Calculated properties

- α-cristobalite SiO2(101) with 4.9 single silanols per nm², N atom (in C5H12CuNO; bonded to 3 C and Cu) of the adsorbed product of the step O-H* + Cu(dmap)2 → O-Cu(dmap)* + Hdmap (dmap = 1-dimethylamino-2-propoxo), coverage 0.61 per nm²: HSE06 ΔSCF on r2SCAN+rVV10 geometries (remark: not checked against measurements; the product may have lower forms) XPS chemical shift of N 1s vs. N bonded to 3 H in NH₃(g) 0.87 eV
- amorphous indium gallium zinc oxide with an atomic ratio of In:Ga:Zn = 5:1:6, O atom (bonded to 1 Ga and 2 Zn; 3.33 Å from the defect) at interstitial H (charge +1; as a hydroxyl; nearest metals In at 2.5 Å, In at 2.6 Å, In at 2.7 Å, Ga at 2.7 Å and Zn at 3.0 Å): r2SCAN (remark: not checked against measurements; a learned potential made the glass; without the cell's charged background, about 0.2 eV higher per unit of positive charge; with the core hole its sign may differ) initial-state oxygen 1s core-electron binding energy minus its mean value in the film without defects -0.01 eV, O 1s binding energy shift without final-state effects, relative to the same atom in the absence of the defect -0.02 eV
- 4H-carborundum, sulfur–oxygen defect pair (SC–OC), 4H polytype, charge +1, spin 1/2, on the hexagonal site of C and the hexagonal site of C, about C1 symmetry, nucleus: S with 4 Si at 2.15 to 2.48 Å, part of the defect, 3.61 Å from the atom with the most spin: DD-PBE0 on HSE06 geometries (remark: probably depends on the cell's size; sensitive to the k-mesh) e²Qq/h of ³³S 8.54 MHz, spin density integrated over the atom's Voronoi cell 0.028 electrons
- vacant Si site near the boundary between Si₂N₂O and a Si(001) substrate, 5.2 Å into Si from interface 1, 4-fold Si-coordinated site: HISS (remark: one site in one model; a metastable level in HSE06; a nearby site is lower; a lower state of another sort isn't counted; the same calculation in HSE06 missed its lab check) (+1/0) charge transition level above the Si VBM 0.05 eV
- amorphous gallium zinc oxide with an atomic Ga:Zn ratio of 1:1, O atom (bonded to 1 Ga and 2 Zn; 3.44 Å from the defect) at an O vacancy holding two H (charge +2; as one H on metal and a hydroxyl; the missing O was bonded to 2 Ga and 1 Zn; nearest metals Zn at 1.7 Å, Ga at 1.8 Å, Ga at 3.0 Å, Ga at 3.1 Å and Ga at 3.6 Å): LAK on r2SCAN geometries (remark: such values missed their lab check; a learned potential made the glass; includes a lasting rearrangement of the glass) nuclear quadrupole coupling constant C_Q of ¹⁷O 3.86 MHz
- layer of atomically adsorbed Si on θ-CuAl₂(101) terminated by both Al and Cu, 1.41 nm² of surface per periodic cell: r2SCAN+rVV10//rev-vdW-DF2 (remark: not checked against measurements) mean reaction energy per adsorbate for forming the adlayer from SiH₄(g) and H₂(g), at 0.7 nm⁻² -0.05 eV, mean reaction energy per adsorbate for forming the adlayer from SiH₄(g) and H₂(g), at 4.3 nm⁻² -0.40 eV
- HfZrO4 [P21], interstitial Fe, an ordered alloy: r2SCAN with HSE06 band edges (remark: a lower state may be missing; less sure for a partly filled d or f shell; the host's gap may be too narrow) double acceptor level (-1/-2) above Ev 5.04 eV, double acceptor level (-1/-2) below Ec 0.66 eV
- reactant complex of the gas-phase ligand exchange Ni(tmeda)Cl2 + SiH(CH3)3 → NiH(tmeda)Cl + SiCl(CH3)3, triplet; tmeda: tetramethylethylenediamine: r2SCAN-D4//ωB97X-D3(BJ) (remark: not checked against measurements) 298 K enthalpy referenced to the isolated reactants -26.8 kJ/mol
- gallium(III) arsenide, vacancy–silicon defect pair (VAs–SiAs), total magnetization (μB): 0 for q = 0, 1 for q = -1: r2SCAN (remark: one charge is never the lowest (negative U)) configuration coordinate displacement ΔQ for the 0/-1 transition 5.42 amu^½ Å, largest atomic displacement between the 0 and -1 charge states 0.59 Å
- beta-Si3N4 [P63/m], interstitial Ir, charge -3: r2SCAN Bader partial charge q on one silicon atom lying 2.3 Å from the defect center 2.93 e, mean Bader charge on the 2 Si atoms in the lower-valued of 2 groups at 2.4 Å from the defect centre 2.83 e, Bader charge of one Si atom 2.4 Å from the defect center (higher value of the 2 types at that distance) 2.99 e, Bader partial charge q on one nitrogen atom lying 2.6 Å from the defect center -2.28 e, Bader partial charge q on one nitrogen atom lying 2.7 Å from the defect center -2.30 e, Bader partial charge q on one nitrogen atom lying 2.8 Å from the defect center -2.27 e
- gas-phase protonolysis TS for MoHCl₃ + H₂ → MoH₂Cl₂ + HCl, via the spin-triplet route: ωB97X-D3(BJ) Mo-Cl distance (breaking bond) 2.56 Å, Mayer bond order of the breaking Mo–Cl bond 0.57, H–H distance of the bond being broken 1.12 Å, MBO of the breaking H–H bond 0.27, Mo-H distance (forming bond) 1.76 Å, Mayer bond order of the forming Mo-H bond 0.66
- amorphous indium zinc oxide with an atomic In:Zn ratio of 2:1, O atom (bonded to 4 In; 3.57 Å from the defect) at an O vacancy holding one H (charge +1; as H on metal; the missing O was bonded to 4 In; nearest metals In at 1.9 Å, In at 2.4 Å, In at 2.4 Å, In at 2.8 Å and Zn at 3.5 Å): r2SCAN (remark: such values missed their lab check; a learned potential made the glass) nuclear quadrupole coupling constant C_Q of ¹⁷O -1.68 MHz, quadrupole asymmetry parameter η 0.49
- adsorbate-free, SrO-terminated (001) slab of tetragonal SrTiO₃, etch step SF6(g) → 2 F (each on 2 Sr) + SF4 (on 1 Sr), where the SF4 is held only through its F, with no bond from its S to the surface (SF6 breaking its S-F bond), simulation cell with a 1.21 nm² cross-section parallel to the surface: transition-state theory on HSE06-D3(BJ)//r2SCAN+rVV10 (remark: not checked against measurements; a spin crossing wasn't calculated) lg(r/s⁻¹) per free surface site at 25 °C, starting from the gas at a pressure of 1 Torr -7.7, lg(r/s⁻¹) per free surface site at 250 °C, starting from the gas at a pressure of 1 Torr -2.6, lg(r/s⁻¹) per free surface site at 600 °C, starting from the gas at a pressure of 1 Torr 0.4, log10 of the unimolecular rate constant in s⁻¹ at 25 °C, adsorbed state to transition state -2.1, log10 of the unimolecular rate constant in s⁻¹ at 250 °C, adsorbed state to transition state 4.8, log10 of the unimolecular rate constant in s⁻¹ at 600 °C, adsorbed state to transition state 8.6
- hydroxylated hexagonal La2O3(0001), with 10.0 OH per nm², etch step HBr(g) → Br (on 2 La) + H (on 1 OH) (HBr splitting its H-Br bond, starting over La and O), computational cell spanning 1.20 nm² in the surface plane: r2SCAN+rVV10 (remark: not checked against measurements; no saddle was found; the surface has many forms, and lower ones may exist; the surface is metastable, as it has a lower form) barrier height above the first point on the reaction path 0.00 eV
- amorphous indium gallium zinc oxide with an atomic ratio of In:Ga:Zn = 2:3:1, O atom (of a hydroxyl; neighbours Ga at 1.90 Å (which has 4 O), In at 2.25 Å (6 O), Zn at 2.25 Å (5 O); H at 0.970 Å; 0.97 Å from the defect) at an O vacancy holding two H (charge +2; as one H on metal and a hydroxyl; the missing O was bonded to 1 In, 2 Ga and 1 Zn; nearest metals Ga at 1.8 Å, Ga at 2.3 Å, In at 2.4 Å, Zn at 2.8 Å and Ga at 3.4 Å): LAK ΔSCF on r2SCAN geometries (remark: a learned potential made the glass; without the cell's charged background, about 0.2 eV higher per unit of positive charge) O 1s core-level binding energy shift relative to the O average in the defect-free film 2.48 eV
- sinoite (disilicon dinitride oxide), nitrogen–nitrogen defect pair (NO–NO), charge -1, spin 1/2, about Cs symmetry, nucleus: N with 2 Si at 1.62 Å, part of the defect, 4.02 Å from the atom with the most spin: DD-PBE0 on HSE06 geometries (remark: this charge is never the stable one) ¹⁴N isotropic hyperfine coupling constant 1.19 MHz, ¹⁴N dipolar HFCC A_dip (A∥ = A_iso + 2A_dip) 0.37 MHz, CQ(¹⁴N) 0.83 MHz, spin density integrated over the atom's Voronoi cell 0.006 electrons